Computed values

4H-SiC, S substituting for C (SC), 4H polytype, charge +2, C3v symmetry by RPBE at r2SCAN's lattice → mean distance from S to 4 Si neighbours (for the defect's S) 2.184 Å